Si, S-N pair (S_Si–N_Si), charge +1, C3v symmetry, local vibrational mode: the only one, 2-fold degenerate by HSE06 at r2SCAN's lattice => harmonic wavenumber (64-site cell, one k-point) 698 cm-1